Computed values

HSE06-D3(BJ)//r²SCAN+rVV10 gives bis(acetylacetonato)dicarbonylruthenium adsorbed on a full inhibitor layer of (dimethylamino)trimethylsilane (bound by SiMe3(NMe2) + H* → SiC3H9* + C2H7N; 0.7 per nm²) on methylated a-SiO2 (SiOCH model) with 2.8 Si-CH3 and 1.4 OH per nm² (1.45 nm² cell) (remark: not checked against measurements; one patch of a glass that a learned potential made; the slab may have a lower form) an E_ads of the molecule (negative = bound) of -1.09 eV.